Task: estimate the PBE+D3(BJ) result for HfSe$_{2}$ (Pca2$_{1}$).
Answer: bulk modulus 82 GPa

Q: What does PBEsol give for In$_{4}$NSb$_{3}$ (P-4m2) (remark: without LO-TO splitting)?
A: The maximum zone-center phonon frequency (no LO-TO splitting) is 293 cm^-1.